We ran DFT-r2SCAN on the (1 1 0) facet of AlZnPtRu (F4̄3m) (4.2 Å thick layer) and found that its mean nearest-neighbour distance is 2.562 Å, its z_max − z_min of the slab's atomic positions is 2.562 Å and its shortest interatomic distance d_min is 2.530 Å.

When a sheet of SrBiSe2F (P4/nmm) (2 layers) is calculated with HSE06+D3, the mean nearest-neighbour distance is 2.633 Å, the geometric thickness (center to center of the outermost atoms) is 26.36 Å and the average layer spacing d_avg is 14.69 Å.

When the (101̄1) facet of SnPd₄Y₂ (R3̄m) (3.9 Å thick layer) is calculated with DFT-r2SCAN, the mean nearest-neighbour distance is 2.691 Å, the z_max − z_min of the slab's atomic positions is 3.335 Å and the shortest interatomic distance d_min is 2.665 Å.

When a sheet of Hf2TaS3Te3 (Cm) (2 layers) is calculated with r2SCAN+D3(BJ), the mean nearest-neighbour distance is 2.605 Å, the geometric thickness (center to center of the outermost atoms) is 10.49 Å and the average layer spacing d_avg is 6.659 Å.